Formula & Space group & Case & Theory & Result \\
\hline
AsCdInS & R3m, rhombohedral & under uniaxial strain of +0.75% in the [0001] direction & MACE-MPA-0 (machine-learned potential) & E_strain 0.398 meV per atom; applied uniaxial stress (σ > 0 for tension) 0.607 GPa \\
BCNa & P63/mmc, hexagonal & (0001) in-plane biaxial strain of +3%, no out-of-plane cell relaxation & DFT-LDA & E_strain 28.73 meV per atom; average in-plane stress (tensile positive) 15.75 GPa \\
As2In4NP & R3m, rhombohedral & ε = +2% along [1-100], all other strain components zero & GFN1-xTB (tight binding) & E_strain 2.425 meV per atom; applied uniaxial stress (σ > 0 for tension) 1.588 GPa \\
MgTe4Zn3 & P-43m, cubic & (110) in-plane biaxial strain of -3% & DFT-LDA & E_strain 12.80 meV per atom; average in-plane stress (tensile positive) -2.312 GPa \\
MgZrN2 & R-3m & -3% biaxial strain in the (0001) plane & PET-OMat-S (machine-learned potential) & E_strain 32.49 meV per atom; average in-plane stress (tensile positive) -15.56 GPa \\
InAl2N3 & P-3m1 & +1.6% uniaxial strain along [11-20] & DFT (PBEsol) & E_strain 2.725 meV per atom; applied uniaxial stress (σ > 0 for tension) 5.770 GPa \\
Al2BAs3 & P3m1 & +1% uniaxial strain along [0001], other dimensions held & DFT (r2SCAN) & E_strain 1.254 meV per atom; applied uniaxial stress (σ > 0 for tension) 2.003 GPa \\
Cd3SeTe3Zn & R3m, rhombohedral & (10-10) in-plane biaxial strain of -2.25% & r2SCAN+D3(BJ)-ATM & E_strain 7.246 meV per atom; average in-plane stress (tensile positive) -1.647 GPa \\
Cd2Hg2S2SeTe & Pm, monoclinic & under uniaxial strain of -2% in the [010] direction & Stillinger-Weber (force field) & E_strain 2.140 meV per atom; applied uniaxial stress (σ > 0 for tension) -1.260 GPa \\
AlInP2 & P-4m2, tetragonal & (100) in-plane biaxial strain of -3% & DFT (r2SCAN) & E_strain 20.79 meV per atom; average in-plane stress (tensile positive) -4.882 GPa \\
AlB7N8 & P3m1, trigonal & (0001) in-plane biaxial strain of -0.5% & PET-OMat-S (machine-learned potential) & E_strain 0.932 meV per atom; average in-plane stress (tensile positive) -4.634 GPa \\
AuCsF6 & R-3m, rhombohedral & (0001) in-plane biaxial strain of -0.5% & PBEsol+D3(BJ) & E_strain 0.496 meV per atom; average in-plane stress (tensile positive) -0.241 GPa \\